Simulation summary

Formula  System  Functional  Remark  Result
S diffusion into the Ta(110) surface  1.6 S atoms/nm², from its most stable site up to 2.15 Å deep to that 2.15 to 4.3 Å deep  rev-vdW-DF2 + harmonic transition-state theory  not checked against measurements; a host atom moved far off its site; the saddle leads to a state with a displaced host atom  log₁₀(k/s⁻¹) at 200 °C -7.7; log₁₀(k/s⁻¹) at 300 °C -4.1; log₁₀(k/s⁻¹) at 400 °C -1.6
a-Ta2O5  reaction Ta-O + H2S → Ta-SH + H-O of one molecule with one Ta-O bond, at one 2.02 Å bond picked as typical, with the attacked Ta bonded to 6 O, and the leaving O to 2 Ta at an angle of 167° to the bond  transition-state theory on r²SCAN+rVV10  not checked against measurements; a learned potential made the glass; other bonds change too; may be several orders of magnitude too high; the search is unsure in glasses with a metal; includes the molecule's move from another atom, where it may react more easily; the attacked bond doesn't fully break; no tunnelling or back reaction  decadic logarithm of the rate coefficient in s⁻¹ for a molecule in the site neighbouring the bond at 25 °C -11.7
chlorine ingress at the Co/Si-terminated (100) face of CoSi  1.3 Cl atoms/nm², from its most stable site on the surface to that 2.15 to 4.3 Å deep  rev-vdW-DF2 + harmonic transition-state theory  not checked against measurements; a lower route may have been missed; the saddle leads to a state with a displaced host atom  log₁₀(k/s⁻¹) at 200 °C -89.8; log₁₀(k/s⁻¹) at 300 °C -72.1; log₁₀(k/s⁻¹) at 400 °C -59.6
inward migration of O at the mixed Mo/Si-terminated (110) surface of tetragonal MoSi2  the most weakly bound atom of an adsorbed layer of 5.6 O atoms/nm² (3 per cell), with the others left on the surface, from its most stable site up to 2.15 Å deep to that 2.15 to 4.3 Å deep  RPBE + harmonic transition-state theory on rescaled rev-vdW-DF2 geometries and vibrations  not checked against measurements; metastable, as a structure with another adatom moved lies lower  log₁₀(k/s⁻¹) at 200 °C -16.0; log₁₀(k/s⁻¹) at 300 °C -10.9; log₁₀(k/s⁻¹) at 400 °C -7.4